Formula & Space group & Case & Functional & d ln ρ$_e$-ph/dT at T = 300 K (r2SCAN, SOC-corrected where applicable) [% per K] \\
\hline
Pb$_4$Tl$_5$ & I4/mmm, tetragonal & - & Ziman's formula (on r²SCAN's electron-phonon coupling, with PBEsol's spin-orbit correction) & 0.335 \\
WMo & Fd-3m & - & Ziman's formula (on r²SCAN's electron-phonon coupling, with PBEsol's spin-orbit correction) & 0.377 \\
Heusler Au$_2$HfIn & - & - & Ziman's formula (on r²SCAN's electron-phonon coupling, with PBEsol's spin-orbit correction) & 0.338 \\
ReTi$_2$ & P$\bar{3}$m1, trigonal & - & Ziman's formula (on r²SCAN's electron-phonon coupling, with PBEsol's spin-orbit correction) & 0.379 \\
Sn2Te3 & R-3m & - & Ziman's formula (on r²SCAN's electron-phonon coupling, with PBEsol's spin-orbit correction) & 0.340 \\
Hf$_6$N$_2$O & P$\bar{3}$1m, trigonal & - & Ziman's formula (on r²SCAN's electron-phonon coupling, with PBEsol's spin-orbit correction) & 0.396 \\
TaNbSe & P4/nmm & - & Ziman's formula (on r²SCAN's electron-phonon coupling, with PBEsol's spin-orbit correction) & 0.358 \\
BBeW$_2$ & Amm2, orthorhombic & - & Ziman's formula (on r²SCAN's electron-phonon coupling, with PBEsol's spin-orbit correction) & 0.403 \\
RhSb$_5$Zr$_{10}$ & I422, tetragonal & - & Ziman's formula (on r²SCAN's electron-phonon coupling, with PBEsol's spin-orbit correction) & 0.353 \\
Ba$_2$PdSn$_6$ & P$\bar{3}$m1, trigonal & - & Ziman's formula (on r²SCAN's electron-phonon coupling, with PBEsol's spin-orbit correction) & 0.340 \\
Ru$_4$Sc$_3$Ta & Im$\bar{3}$m, cubic & spin-orbit: if heavy & Ziman's formula (on r²SCAN's electron-phonon coupling, with PBEsol's spin-orbit correction) & 0.371 \\
YbAuIn & P-62m & - & Ziman's formula (on r²SCAN's electron-phonon coupling, with PBEsol's spin-orbit correction) & 0.342 \\
GeIr & Pnma, orthorhombic & - & Ziman's formula (on r²SCAN's electron-phonon coupling, with PBEsol's spin-orbit correction) & 0.348 \\
Hf$_2$N$_3$Y & P$\bar{3}$m1, trigonal & - & Ziman's formula (on r²SCAN's electron-phonon coupling, with PBEsol's spin-orbit correction) & 0.434 \\
Ba$_2$In$_3$Pt & Cm, monoclinic & - & Ziman's formula (on r²SCAN's electron-phonon coupling, with PBEsol's spin-orbit correction) & 0.340 \\
AuGeNa & Imm2, orthorhombic & - & Ziman's formula (on r²SCAN's electron-phonon coupling, with PBEsol's spin-orbit correction) & 0.349 \\